We ran r²SCAN on an extra Ba atom in porous organosilicate glass (SiCOH) with two methyl groups to three Si (charge 0, mean over cells' lowest sites) (remark: the glass is a bond-switching model) and found that its Bader charge of Ba is 1.66 e and its net magnetic moment (spin) is 0.0 Bohr magnetons. When barium zirconium oxide (BaZrO₃) (Pm3̄m) (cubic perovskite structure) is calculated with r²SCAN, the Bader charge of Ba on the site beside 12 O is 1.58 e, the Bader charge of O on the site beside 2 Zr is -1.41 e and the Bader charge of Zr on the site beside 6 O is 2.64 e.